Calculations on BaAg2SnSe4 (P-42c) with PBEsol (remark: doubtful: the cell's symmetry or starting geometry may have kept it from a lower structure) yield a heat of formation of -0.59 eV atom⁻¹.